DFT results

DFT-HSE06 predicts that a neutral Y-on-In antisite in Y3PdAuAgIn3 (P3) (27-atom cell, from the pure elements) (remark: doubtful: it includes the strain energy of another functional's geometry) has an E$_{form}$ of 0.99 eV.

DFT-HSE06 gives Fe$_{2}$IrRh$_{3}$Pt$_{3}$ (No. 8) (remark: not the ground state; doubtful) an E$_{form}$ of -0.25 eV/atom.

DFT-r2SCAN gives Sr$_\text{Ca}$ (12-fold site) in Ca$_{3}$Cu (No. 123) (1 of 24 replaced) an electronic density of states near the Fermi level (within about 0.4 eV) of 0.878 states/eV per atom.

DFT-PBEsol predicts that neutral H$_\text{i}$ in FePd$_{9}$Ag$_{2}$ (No. 123) (24-atom simulation cell) has an electronic density of states near the Fermi level (within about 0.4 eV) of 0.903 states/eV per atom, a spin polarisation in the vicinity of the Fermi level of -18.86 %, a total spin moment m$_{s}$ of the cell of 9.465 Bohr magnetons and a max. atomic spin moment m$_{s}$ of 3.305 Bohr magnetons.

DFT-PBEsol gives neutral Vac$_\text{Pu}$ in PuIr$_{2}$ (No. 227) (24-atom supercell, Pu-rich conditions) an E$_{form}$ of 3.64 eV.

optB86b-vdW gives neutral Vac$_\text{O}$ (next to 2 Ge) in Sr$_{2}$GeO$_{4}$ (strontium orthogermanate) (No. 139) (35-atom simulation cell) a calculated widest DOS gap near the Fermi level E$_{F}$ of 1.927 eV and a calculated energy gap between occupied and unoccupied states of 1.927 eV.

HISS predicts that neutral Vac$_\text{In}$ in Mg$_{2}$Rh$_{3}$In (No. 65) (54-atom simulation cell) has an electronic density of states near the Fermi level (within about 0.4 eV) of 0.347 states/eV per atom.

HISS predicts that neutral Vac$_\text{Pd}$ (site 6 of 7) in Pt$_{2}$Pd$_{13}$ (No. 2) (30-atom simulation cell) has an electronic density of states near the Fermi level (within about 0.4 eV) of 1.112 states/eV per atom.

DFT-HSE06 predicts that TiVO$_{4}$ (No. 11) has a calculated energy gap between occupied and unoccupied states of 2.732 eV and a max. atomic spin moment m$_{s}$ of 0.790 Bohr magnetons.

SevenNet-l3i5 (machine-learned potential) predicts that Sc$_{6}$ZnBi$_{2}$ (No. 189) has a lowest optical phonon frequency at Γ (imaginary shown as negative) of 61.54 cm-1.

DFT-HSE06 gives Ag$_{2}$GaAl$_{6}$(100) (No. 12) (4.2 Å thick) a WF of 4.42 eV.

DFT-r2SCAN predicts that VWIrRh$_{5}$ (No. 38) has a V/N of 13.8 A^3/atom.

HISS+SOC predicts that Nb$_{4}$W$_{3}$ (No. 166) has an electronic density of states near the Fermi level (within about 0.2 eV) of 0.760 states/eV per atom.

DFT-r2SCAN gives the (110) surface of Hf2TaAu (P4/mmm) (9.5 Å film) a WF of 4.19 eV.

PET-OMAD-S (machine-learned potential) gives neutral Vac$_\text{C}$ in ZrTa$_{2}$AlC$_{2}$ (No. 194) (48 atoms per supercell, pure elements as reference) an E$_{form}$ of 2.11 eV.

DFT-r2SCAN gives HfVS$_{2}$Se$_{2}$ (No. 6) (remark: doubtful: it includes the strain energy of another functional's geometry) an E$_{form}$ of -1.26 eV/atom.